{"formula": "LiUN2", "sg": "I41/amd", "xc": "PBEsol+D3(BJ)", "magnetization M [μ_B/atom]": 0.25}
{"formula": "paramontroseite VO2", "sg": "Pnma", "case": "(100)-oriented surface, 18.5 Å slab", "xc": "GGA-PBEsol", "magnetization M [μ_B/atom]": 0.33}
{"formula": "RbMnBr3", "sg": "P63/mmc", "xc": "SOGGA", "remark": "not the ground state", "magnetization M [μ_B/atom]": 1.00}
{"formula": "MgNiN", "sg": "P4/mmm", "case": "(110)-oriented surface, 11.0 Å slab", "xc": "LDA", "magnetization M [μ_B/atom]": 0.03}
{"formula": "Rb2CuCl2Br2", "sg": "Cmce", "case": "(001)-oriented surface, 7.1 Å slab", "xc": "LDA", "magnetization M [μ_B/atom]": 0.14}
{"formula": "Cu2NiO3", "sg": "Pmmn", "case": "(100)-oriented surface, 5.9 Å slab", "xc": "HSE", "remark": "not the ground state", "magnetization M [μ_B/atom]": 0.67}
{"formula": "CaMnNiP2", "sg": "I-4m2", "case": "(100) surface, 7.5 Å film", "xc": "HSE", "magnetization M [μ_B/atom]": 0.72}
{"formula": "Ru2CoNi3", "sg": "P3m1", "case": "(11-20)-oriented surface, 5.2 Å slab", "xc": "HSE", "remark": "doubtful: the cells may be in different spin or electronic states, so their differences needn't come from the stated change", "magnetization M [μ_B/atom]": 1.26}
{"formula": "Pu2Rh2In", "sg": "P4/mbm", "xc": "optB86b-vdW+SOC", "magnetization M [μ_B/atom]": 1.73}
{"formula": "Co2B", "sg": "I4/mcm", "xc": "GGA-PBEsol", "magnetization M [μ_B/atom]": 0.61, "experimental value": "saturation moment per atom = 0.507 μB (printed per 3d atom)"}
{"formula": "MnAgIn2SeS3", "sg": "Cm", "xc": "r²SCAN", "magnetization M [μ_B/atom]": 0.54}
{"formula": "VW", "sg": "Cmmm", "case": "(100)-oriented surface, 13.8 Å slab", "xc": "GGA-PBEsol", "magnetization M [μ_B/atom]": 0.20}